{"formula": "F/α-cristobalite SiO2(101) at a coverage of 4.9 nm⁻²", "case": "etch step (*O)3SiF + CF3(g) → (*O)2SiF(CF3) + *O• (CF3• breaking the Si-O back bond, from the Si side), A_cell = 1.63 nm²", "xc": "r²SCAN+rVV10", "remark": "charges from the smooth valence density", "Bader charge of the reacting O atom at the transition state [e]": -1.00, "Bader charge of the reacting Si atom at the transition state [e]": 3.18, "Bader charge of the reacting C atom at the transition state [e]": 1.26}